Simulation summary

When AsCuIn2Se2 (space group I-4m2, No. 119) (under biaxial strain of -1.5% in the (001) plane) is calculated with hybrid DFT (HSE06), the calculated energy band gap is 0.6 eV.
When CdHgZnSe3 (space group Pmm2) is calculated with PET-OMat-S (machine-learned potential), the bulk modulus K is 46 GPa.
When Ti4BN3 (space group Pm-3m) is calculated with PET-OMAD-S (machine-learned potential), the volume per atom is 10 A^3/atom.
When GeSb2Te4 (space group R3m, No. 160) (+2% (0001) biaxial strain, out-of-plane dimension fixed) is calculated with r²SCAN+rVV10, the lowest optical phonon frequency at Γ (imaginary shown as negative) is 31.48 cm-1.